Calculated properties

CuAl intermetallic (P4/mmm, no. 123), (1 1 0) facet, t_film = 8.2 Å / RPBE+D3 (remark: doubtful: it includes the strain energy of another functional's geometry) / surface energy: 1.6 J/m^2
Ta2NbCN2 (0 1 0) surface (Amm2, no. 38), t_film = 9.2 Å / GGA-PBE / surface energy: 3.1 J/m^2
sodium chloride (1 1 0) surface, t_film = 7.9 Å / PET-MAD-S 1.6 (machine-learned potential) / surface energy: 0.4 J/m^2; vs lab value: NaCl (Fm-3m): surface energy 0.3 J/m² (single crystal)
L10 MnGa (P4/mmm), (110) surface, 11.5 Å film / PET-OMat-S (machine-learned potential) / surface energy: 1.3 J/m^2
SrAg2 intermetallic (Imma, no. 74), (1 1 0) facet, t_film = 10.3 Å / RPBE (remark: doubtful: it includes the strain energy of another functional's geometry) / surface energy: 0.6 J/m^2
Ru2Al3 intermetallic (I4/mmm, no. 139), (0 0 1) facet, t_film = 14.3 Å / MACE-MPA-0 (machine-learned potential) / surface energy: 1.4 J/m^2
CoNiAl intermetallic (P3m1, no. 156), (11-20) facet, t_film = 6.5 Å / EAM (force field) / surface energy: 2.7 J/m^2
m-lithium zirconate (0 1 0) surface, t_film = 9.1 Å / rigid-ion Morse (force field) / surface energy: 3.0 J/m^2